Calculated properties

Compound	Space group	Theory	Remark	Mean distance from the Ge site to its first shell of neighbours [Å]
monoclinic barium strontium germanide (Ba₃Sr₅Ge₁₆)	Pm	PBEsol	doubtful: the result may have an error that comes from the set-up or the analysis	2.961